Computed values

Formula; Space group; Case; Method; G0W0 ionization potential of the most stable surface [eV]; Depth of the G0W0 quasiparticle conduction band edge below the vacuum level [eV]
monoclinic SbSe2; C2/m, #12; (001) surface; band alignment in G0W0 (on r2SCAN's bands); 5.53; 4.24